Simulation summary

Zr<sub>2</sub>N<sub>2</sub>O [I4/mmm] by OFR2 -> formation energy -2.29 eV per atom
Rh<sub>2</sub>Ni<sub>2</sub>AsP [P4mm] by PBEsol -> volume 12.3 Å³ per atom
MgZn<sub>4</sub>Se<sub>5</sub> [I-4] by r2SCAN -> calculated band gap 2.14 eV
ZrV<sub>2</sub>C<sub>2</sub> [R-3m] by LDA -> volume 11.4 Å³ per atom
Sc<sub>2</sub>Mn<sub>2</sub>CoNi<sub>3</sub> [Fmmm] by PBEsol (remark: doubtful: it relaxed to a cell whose proportions differ from the given one's by over 8%) -> density of states within about 0.2 eV of the Fermi level 0.569 states/eV per atom, spin polarisation near the Fermi level -48.75 %, shear modulus (Hill average) 55.14 GPa, Young's modulus (Hill average) 146.7 GPa, largest spin moment on one atom 3.400 μB, Poisson's ratio (Hill average) 0.330
Ni<sub>3</sub>In [Pm-3m], under uniaxial strain of -1% in the [110] direction by r2SCAN -> magnetic moment 0.23 μB per atom
CsBrF<sub>2</sub> [Pnnm], biaxial ε<sub>∥</sub> = +0.5%, (010) plane by r2SCAN -> energy relative to the unstrained cell 0.091 meV/atom, mean in-plane stress, positive in tension 0.104 GPa
ZrScRh10 [C2/m], -2.25% uniaxial strain along [100], other dimensions held by HSE06 -> calculated band gap 0.00 eV